| Crystal | Space group | System | Theory | Remark | Electron effective mass [m_e] | experimental value |
|---|---|---|---|---|---|---|
| CsCl-type calcium oxide | - | at 6 GPa | DFT (r2SCAN) | - | 0.59 | CaO (phase not stated) at ambient pressure: electron mass 0.5 m_e (700 K, Hall mobility) |
| krypton (Kr) | P63/mmc | - | r2SCAN+D3(BJ) | - | 0.47 | Kr (solid, Fm-3m): electron mass 0.5 m_e (from Wannier series of methyl iodide impurity, impurity absorption spectra) |
| C2H12Ga2N2 | P21/c | at 1 GPa | r2SCAN+D4 | - | 1.54 | - |
| CAuClSe | Cmcm | (010) plane strained biaxially by -1.5% | HSE06+D3 | - | 0.81 | - |
| MgPbZn2Se2S2 | Cm | - | hybrid DFT (HSE06) | - | 0.26 | - |
| Sr2BiTaO6 | Fm-3m | - | hybrid DFT (HSE06) | - | 0.58 | - |
| RbLiCuP | P21/m | - | mBJ | - | 0.42 | - |
| CsNa2Sb | Fm-3m | - | DFT (LDA) | - | 0.24 | - |
| BaSrBi4O12 | C2/m | - | optPBE-vdW | - | 0.42 | - |
| Li2HgSiS3Se | Cm | - | BEEF-vdW | - | 0.23 | - |
| ordered Mo0.75W0.25O3 | Cm | +3% biaxial strain parallel to (001), zero out-of-plane strain | DFT (LDA) | doubtful | 1.24 | - |
| K2SnAs2 | Ibam | +1.6% uniaxial strain along [010], other dimensions held | DFT-PBEsol | - | 0.16 | - |
| ordered Hg0.4Zn0.6S | R3m | - | mBEEF | - | 0.14 | - |
| Cd3SiS2F6 | P-3m1 | - | MS0 | - | 0.45 | - |
| ordered In0.75Ga0.25S | Cm | (100) plane strained biaxially by -2% | r2SCAN+D3(BJ) | - | 0.21 | - |
| orthorhombic-I hafnium oxide | - | - | AK13 | - | 1.51 | - |